[HSE06, on the structure from r²SCAN, of the electrons alone, at long wavelengths] KBaGdWO6 (F-43m, #216): birefringence Δn calculated with HSE06 = 0.000, refractive index from the HSE06 hybrid functional = 2.029
[HSE06, on the structure from r²SCAN, of the electrons alone, at long wavelengths] GaTiTaO6 (P4_2nm, #102): birefringence Δn calculated with HSE06 = 0.135, refractive index from the HSE06 hybrid functional = 2.229
[HSE06, on the structure from r²SCAN+rVV10, of the electrons alone, at long wavelengths] BaPd2S4 (P2_1/m, #11): birefringence Δn calculated with HSE06 = 0.300, refractive index from the HSE06 hybrid functional = 2.798
[HSE06, on the structure from r²SCAN+rVV10, of the electrons alone, at long wavelengths] skippenite (Bi2TeSe2): birefringence Δn calculated with HSE06 = 1.039, refractive index from the HSE06 hybrid functional = 4.233
[HSE06, on the structure from r²SCAN+rVV10, of the electrons alone, at long wavelengths] Sc2Se3 (Pnma, #62): birefringence Δn calculated with HSE06 = 0.134, refractive index from the HSE06 hybrid functional = 2.998
[HSE06, on the structure from r²SCAN, of the electrons alone, at long wavelengths] CdAl4As4S (R3m, #160): birefringence Δn calculated with HSE06 = 0.003, refractive index from the HSE06 hybrid functional = 2.747